Computed values

At the r2SCAN meta-GGA level, BiB3F12 [P63/m] (remark: without LO-TO splitting) shows a top zone-centre optical mode of 1334 cm-1.